Simulation summary

According to vdW-DF-cx, Ta3MoN2 (P3m1) has a N(E) within ~0.4 eV of EF of 0.522 states/eV per atom.

At the DFT (LDA) level, Al1 Be1 Ir1 Zr1 (P-43m) shows a N(E) within ~0.4 eV of EF of 0.543 states/eV per atom.

According to MS-B86bl, Hf3 S2 Se1 Ta1 Te5 (Pm) (+1.5% biaxial strain in the (010) plane) has a N(E) within ~0.4 eV of EF of 0.383 states/eV per atom.

According to hybrid DFT (HSE06), C4 S2 Sc8 Se1 Te1 (Imm2) has a N(E) within ~0.4 eV of EF of 0.102 states/eV per atom.

At the DFT (r2SCAN) level, Ag4 Al3 Co1 (R3m) (spins ferromagnetic) shows a N(E) within ~0.4 eV of EF of 0.367 states/eV per atom, a spin polarization near EF of -19.65 % and a largest local magnetic moment (spin contribution) of 1.104 Bohr magnetons.

According to DFT (LDA), Mo2 Nb2 Se1 Te7 (P3m1) has a N(E) within ~0.4 eV of EF of 0.502 states/eV per atom.

According to r²SCAN+rVV10, Au1 Pd12 Sn3 (P4/mmm) has a N(E) within ~0.4 eV of EF of 0.692 states/eV per atom.

According to mBEEF, Ag1 B2 F8 Pt1 (P-3m1) has a N(E) within ~0.4 eV of EF of 0.494 states/eV per atom.

At the N12-SX level, C6 Mo2 Nb1 Si3 (P3m1) shows a N(E) within ~0.4 eV of EF of 0.264 states/eV per atom.

According to MS1, Nb2MoAl (P42/mmc) has a N(E) within ~0.4 eV of EF of 0.740 states/eV per atom and an energy relative to the ordered Fm-3m structure of -34.12 meV/atom.

According to DFT-PBEsol, Ba1 O6 Ru1 Sb2 Sr2 (P3m1) (+2% biaxial strain in the (0001) plane) has a N(E) within ~0.4 eV of EF of 0.388 states/eV per atom, a strain energy Es of 7.431 meV/atom and an average in-plane normal stress (+ tensile, − compressive) of 3.791 GPa.

According to DFT-PBEsol, Mo11 W1 (Immm) (+3.6% shear strain between [001] and [010]) has a N(E) within ~0.4 eV of EF of 0.640 states/eV per atom, a strain energy Es of 7.043 meV/atom and a stress in shear of 4.048 GPa.